DFT results

[r2SCAN+rVV10] CdZnSn2Sb4 [I-42m]: total magnetic moment per atom = 0.0 μB/atom
[rev-vdW-DF2] sulphur [P3221]: total magnetic moment per atom = 0.0 μB/atom
[r²SCAN] lanthanum(III) oxide [R-3m]: total magnetic moment per atom = 0.0 μB/atom
[r2SCAN+rVV10] LaAl3O6 [Cmc21]: total magnetic moment per atom = 0.0 μB/atom
[r²SCAN] Cu4Ag3O8 [P-1]: total magnetic moment per atom = 0.0 μB/atom
[r²SCAN] magnesium germanium diphosphide [Pna21]: total magnetic moment per atom = 0.0 μB/atom
[r²SCAN] TlCo2Lu [Pmma] (remark: the magnetic order is undecided): total magnetic moment per atom = 0.0 μB/atom
[r2SCAN+rVV10] Nb8Ta7MnS8 [P4mm] (remark: the magnetic order is undecided): total magnetic moment per atom = 0.1 μB/atom